First-principles data

At the LDA level, the (11-20) surface of NiCu3 in R-3m (4.9 Å film) shows a mean nearest-neighbor separation of 2.372 Å, a slab thickness d between the centres of the outermost atoms of 3.550 Å and a smallest interatomic separation of 2.326 Å.
At the r²SCAN level, the (11$\bar{2}$0) face of Cd$_{3}$S$_{2}$Se in P$\bar{3}$m1, No. 164 (film thickness 5.8 Å) shows a mean nearest-neighbor separation of 2.696 Å, a slab thickness d between the centres of the outermost atoms of 4.049 Å and a smallest interatomic separation of 2.646 Å.
According to GGA-PBEsol, a (100)-oriented film of Ga$_{3}$Ti (about 8 Å thick, with aluminum in place of the outermost gallium) has a mean nearest-neighbor separation of 2.661 Å, a thickness between the outermost atoms of 5.806 Å and a shortest interatomic distance between a substituted site and the remainder of the film of 2.677 Å.
According to r²SCAN, the (11$\bar{2}$0) face of CdTe$_{2}$Zn in P3m1, No. 156 (film thickness 13.3 Å) has a mean nearest-neighbor separation of 2.670 Å, a slab thickness d between the centres of the outermost atoms of 11.91 Å and a smallest interatomic separation of 2.578 Å.
According to GGA-PBE, the (001) face of rock-salt LaSe in Fm$\bar{3}$m, No. 225 (film thickness 9.2 Å) has a mean nearest-neighbor separation of 2.967 Å, a slab thickness d between the centres of the outermost atoms of 6.426 Å and a smallest interatomic separation of 2.868 Å.
According to GGA-PBE, the (110) face of GaSb (film thickness 4.4 Å) has a mean nearest-neighbor separation of 2.642 Å, a slab thickness d between the centres of the outermost atoms of 2.775 Å and a smallest interatomic separation of 2.642 Å.
According to GGA-PBE, the (110) face of monoclinic Cr$_{3}$Se$_{4}$ in C2/m, No. 12 (film thickness 7.0 Å) has a mean nearest-neighbor separation of 2.462 Å, a slab thickness d between the centres of the outermost atoms of 5.882 Å and a smallest interatomic separation of 2.422 Å.
At the GGA-PBE level, the (001) surface of NaIn in Fd-3m (5.6 Å film) shows a mean nearest-neighbor separation of 3.255 Å, a slab thickness d between the centres of the outermost atoms of 4.398 Å and a smallest interatomic separation of 3.166 Å.
At the GGA-PBE level, the (10$\bar{1}$0) face of hcp Ir in P6$_{3}$/mmc, No. 194 (film thickness 7.1 Å) shows a mean nearest-neighbor separation of 2.650 Å, a slab thickness d between the centres of the outermost atoms of 5.206 Å and a smallest interatomic separation of 2.635 Å.
According to GGA-PBEsol, the (110) face of B$_{2}$CoMnNi$_{2}$ in Fmm2, No. 42 (film thickness 5.4 Å) has a mean nearest-neighbor separation of 2.010 Å, a slab thickness d between the centres of the outermost atoms of 4.501 Å and a smallest interatomic separation of 1.928 Å.
According to GGA-PBE, a (100)-oriented film of IrRh$_{5}$ (film thickness ~13 Å, {111}-oriented with respect to the parent cubic axes, Cu in place of the outermost Rh) has a mean nearest-neighbor separation of 2.647 Å, a thickness between the outermost atoms of 10.85 Å and a shortest interatomic distance between a substituted site and the remainder of the film of 2.623 Å.
At the GGA-PBE level, the (110) face of CNTi$_{2}$ in P4/mmm, No. 123 (film thickness 12.9 Å) shows a mean nearest-neighbor separation of 2.100 Å, a slab thickness d between the centres of the outermost atoms of 10.87 Å and a smallest interatomic separation of 2.013 Å.
At the GGA-PBE level, the (111) face of antifluorite Mg$_{2}$Sn in Fm$\bar{3}$m, No. 225 (film thickness 15.7 Å) shows a mean nearest-neighbor separation of 2.904 Å, a slab thickness d between the centres of the outermost atoms of 13.18 Å and a smallest interatomic separation of 2.842 Å.
According to GGA-PBE, a (110) film of SiS2 (about 14 Å thick, with O for the outermost S) has a mean nearest-neighbor separation of 2.029 Å, a thickness between the outermost atoms of 12.53 Å and a shortest interatomic distance between a substituted site and the remainder of the film of 1.534 Å.
According to GGA-PBEsol, a (100)-oriented film of ReSi$_{4}$V (t$_{film}$ ≈ 8 Å, surface ∥ parent {001}_tet, Ge replacing the outermost Si) has a mean nearest-neighbor separation of 2.557 Å, a thickness between the outermost atoms of 6.705 Å and a shortest interatomic distance between a substituted site and the remainder of the film of 2.655 Å.
At the GGA-PBEsol level, the (001) surface of Sc3Al2N5 in Immm (22.8 Å film) shows a mean nearest-neighbor separation of 2.088 Å, a slab thickness d between the centres of the outermost atoms of 21.11 Å and a smallest interatomic separation of 1.959 Å.
At the GGA-PBEsol level, the (11$\bar{2}$0) face of BGaInP$_{3}$ in P3m1, No. 156 (film thickness 7.5 Å) shows a mean nearest-neighbor separation of 2.161 Å, a slab thickness d between the centres of the outermost atoms of 6.553 Å and a smallest interatomic separation of 1.922 Å.
According to GGA-PBE, a 2D sheet of B$_{4}$C$_{2}$SSe has a mean nearest-neighbor separation of 1.723 Å, a thickness between the outermost atoms of 2.865 Å, a lattice parameter a of 2.913 Å, a lattice constant b of 5.036 Å, an average bond length from Se to its 3 closest atoms of 2.019 Å and an average bond length from S to its 3 closest atoms of 1.880 Å.
At the GGA-PBE level, the (11$\bar{2}$0) face of Al$_{2}$NP in P3m1, No. 156 (film thickness 7.0 Å) shows a mean nearest-neighbor separation of 1.976 Å, a slab thickness d between the centres of the outermost atoms of 6.397 Å and a smallest interatomic separation of 1.820 Å.
At the GGA-PBE level, the (100) face of GeSi$_{3}$Ti$_{2}$ in C2, No. 5 (film thickness 6.4 Å) shows a mean nearest-neighbor separation of 2.556 Å, a slab thickness d between the centres of the outermost atoms of 4.525 Å and a smallest interatomic separation of 2.520 Å.
According to r²SCAN, the (10$\bar{1}$0) face of hexagonal close-packed Sr (film thickness 7.2 Å) has a mean nearest-neighbor separation of 4.147 Å, a slab thickness d between the centres of the outermost atoms of 4.847 Å and a smallest interatomic separation of 4.147 Å.
According to PBE+D3(BJ), a 2D sheet of GaInSSe in R3m, No. 160 (1-layer) has a mean nearest-neighbor separation of 2.509 Å, a thickness between the outermost atoms of 5.022 Å and a lattice parameter a of 3.816 Å.
At the GGA-PBEsol level, the (11$\bar{2}$0) face of S$_{3}$TeZn$_{4}$ in P3m1, No. 156 (film thickness 3.9 Å) shows a mean nearest-neighbor separation of 2.279 Å, a slab thickness d between the centres of the outermost atoms of 2.960 Å and a smallest interatomic separation of 2.234 Å.
At the GGA-PBE level, the (110) face of ClNa (film thickness 6.0 Å) shows a mean nearest-neighbor separation of 2.788 Å, a slab thickness d between the centres of the outermost atoms of 4.002 Å and a smallest interatomic separation of 2.739 Å.